## glassy InGaZnO₄, In atom (with a share of the trapped electrons; neighbours O at 2.17, 2.22 and 2.23 Å; nearest metal Zn at 2.58 Å; 1.42 Å from the defect) at an O vacancy holding one H (charge -1; as H on metal; the missing O was bonded to 1 In and 3 Zn; nearest metals In at 1.4 Å, Zn at 2.2 Å, Zn at 2.4 Å, Zn at 3.0 Å and In at 3.2 Å)
HSE06 on r2SCAN geometries results
remark: such values missed their lab check, which had only other elements; a learned potential made the glass; metals trap two of the electrons, and in HSE06 such forms are almost never as stable as charge +1; includes a lasting rearrangement of the glass
C_Q (e²qQ/h) of ¹¹⁵In: -297 MHz
EFG tensor asymmetry: 0.45

## amorphous In-Ga-Zn oxide (In:Ga:Zn = 1:1:2), In atom (with a share of the trapped electrons; neighbours O at 2.14, 2.15, 2.29 and 2.31 Å; nearest metal In at 2.80 Å; 5.02 Å from the defect) at interstitial H (charge -1; as a hydroxyl; nearest metals Ga at 2.4 Å, In at 2.6 Å, Zn at 2.9 Å, Ga at 3.1 Å and Ga at 3.3 Å)
LAK on r2SCAN geometries results
remark: such values missed their lab check, which had only other elements; a learned potential made the glass; metals trap two of the electrons, and in HSE06 such forms are almost never as stable as charge +1; includes a lasting rearrangement of the glass
C_Q (e²qQ/h) of ¹¹⁵In: 325 MHz
EFG tensor asymmetry: 0.31

## amorphous indium zinc oxide with an atomic In:Zn ratio of 2:1, In atom (bonded to 6 O at 2.07 to 2.27 Å), defect-free, melt-quenched sample 1
r²SCAN results
remark: such values missed their lab check, which had only other elements; a learned potential made the glass
C_Q (e²qQ/h) of ¹¹⁵In: -121 MHz
EFG tensor asymmetry: 0.86

## amorphous indium zinc oxide with an atomic In:Zn ratio of 5:1, In atom (bonded to 5 O; 2.85 Å from the defect) at interstitial H (charge -1; as a hydroxyl; nearest metals In at 2.4 Å, In at 2.7 Å, In at 2.7 Å, In at 2.7 Å and In at 2.8 Å)
LAK on r2SCAN geometries results
remark: such values missed their lab check, which had only other elements; a learned potential made the glass; it may ionize in a larger cell; metals trap two of the electrons, and in HSE06 such forms are almost never as stable as charge +1
C_Q (e²qQ/h) of ¹¹⁵In: 164 MHz

## amorphous indium zinc oxide with an atomic In:Zn ratio of 1:2, In atom (bonded to 5 O; to 6 O without the defect; 2.19 Å from the defect) at an O vacancy (charge 0; the missing O was bonded to 2 In and 3 Zn; nearest metals Zn at 2.0 Å, In at 2.0 Å, Zn at 2.1 Å, In at 2.2 Å and Zn at 2.5 Å)
LAK on r2SCAN geometries results
remark: such values missed their lab check, which had only other elements; a learned potential made the glass; it may ionize in a larger cell; the sign means little, as η is near 1
C_Q (e²qQ/h) of ¹¹⁵In: 216 MHz

## amorphous In-Ga-Zn oxide (In:Ga:Zn = 2:1:1), In atom (bonded to 4 O and 1 H; to 6 O without the defect; 2.10 Å from the defect) at an O vacancy holding one H (charge +1; as H on metal; the missing O was bonded to 2 In and 1 Ga; nearest metals In at 2.1 Å, In at 2.4 Å, Zn at 2.6 Å, Ga at 2.7 Å and Zn at 3.1 Å)
r²SCAN results
remark: such values missed their lab check, which had only other elements; a learned potential made the glass
C_Q (e²qQ/h) of ¹¹⁵In: -202 MHz
EFG tensor asymmetry: 0.40

## amorphous mixed oxide of indium, gallium and zinc in the atomic proportions 2:2:1, In atom (bonded to 6 O; to 5 O without the defect; 3.31 Å from the defect) at interstitial H (charge -1; as H on metal; nearest metals In at 1.8 Å, In at 2.0 Å, Ga at 2.8 Å, In at 3.1 Å and Zn at 3.2 Å)
r²SCAN results
remark: such values missed their lab check, which had only other elements; a learned potential made the glass; usually not the lowest form at this charge
C_Q (e²qQ/h) of ¹¹⁵In: -263 MHz
EFG tensor asymmetry: 0.49

## amorphous indium gallium oxide with an atomic In:Ga ratio of 1:1, In atom (with a share of the trapped electrons; neighbours O at 2.09, 2.13, 2.19 and 2.26 Å; nearest metal Ga at 3.01 Å; 1.82 Å from the defect) at an O vacancy (charge 0; the missing O was bonded to 3 In and 1 Ga; nearest metals Ga at 1.8 Å, In at 1.8 Å, In at 2.2 Å, In at 2.5 Å and Ga at 3.3 Å)
r²SCAN results
remark: such values missed their lab check, which had only other elements; a learned potential made the glass
C_Q (e²qQ/h) of ¹¹⁵In: 164 MHz
EFG tensor asymmetry: 0.36

## amorphous In-Ga-Zn oxide (In:Ga:Zn = 4:1:1), In atom (bonded to 5 O at 2.06 to 2.29 Å), defect-free, quenched sample 2
LAK on r2SCAN geometries results
remark: such values missed their lab check, which had only other elements; a learned potential made the glass; the sign means little, as η is near 1
C_Q (e²qQ/h) of ¹¹⁵In: -129 MHz

## amorphous indium zinc oxide with an atomic In:Zn ratio of 1:1, In atom (bonded to 6 O at 2.07 to 2.31 Å) (the lower in coupling of 2 such), defect-free, melt-quenched sample 2
LAK on r2SCAN geometries results
remark: such values missed their lab check, which had only other elements; a learned potential made the glass; the sign means little, as η is near 1
C_Q (e²qQ/h) of ¹¹⁵In: -221 MHz

## glassy In₂O₃, In atom (bonded to 5 O at 2.08 to 2.44 Å), defect-free, melt-quenched sample 3
r2SCAN with semicore states results
remark: such values missed their lab check, which had only other elements; a learned potential made the glass
C_Q (e²qQ/h) of ¹¹⁵In: -180 MHz

## amorphous mixed oxide of indium, gallium and zinc in the atomic proportions 5:1:3, In atom (with a share of the trapped electrons; neighbours O at 2.11, 2.16, 2.25 and 2.41 Å; nearest metal In at 2.87 Å; 3.38 Å from the defect) at interstitial H (charge -1; as a hydroxyl; nearest metals Zn at 2.6 Å, In at 2.8 Å, In at 2.9 Å, In at 3.1 Å and In at 3.1 Å)
HSE06 on r2SCAN geometries results
remark: such values missed their lab check, which had only other elements; a learned potential made the glass; metals trap two of the electrons, and in HSE06 such forms are almost never as stable as charge +1; includes a lasting rearrangement of the glass; the sign means little, as η is near 1
C_Q (e²qQ/h) of ¹¹⁵In: 218 MHz
EFG tensor asymmetry: 0.98